DFT results

We ran a calculation of effective masses (r²SCAN on HSE06's structure, without spin-orbit coupling) on ZnSnP2 (zinc tin phosphide) [Pmc2_1] and found that its average hole effective mass is 0.62 m_0, its electron effective mass for density of states calculations is 0.22 m_0, its effective electron mass mn* in the direction of lowest mass is 0.14 m_0, its maximum directional electron effective mass is 0.24 m_0, its energy of the next band above the CBM at the same k-point, relative to the CBM is 0.12 eV and its m*_DOS,h is 0.80 m_0.